Calculated properties

gaseous RuF(OH), name: fluoro(hydroxo)ruthenium
functional: G0W0@ωB97X-D3(BJ)//ωB97X-D3(BJ)
remark: not checked against measurements
BE of occupied level 13 (levels counted from the highest, degeneracies grouped): 15.1 eV
BE of occupied level 14 (levels counted from the highest, degeneracies grouped): 16.8 eV
BE of occupied level 15 (levels counted from the highest, degeneracies grouped): 17.5 eV
BE of occupied level 16 (levels counted from the highest, degeneracies grouped): 30.0 eV
BE of occupied level 17 (levels counted from the highest, degeneracies grouped): 30.6 eV
BE of occupied level 18 (levels counted from the highest, degeneracies grouped): 34.6 eV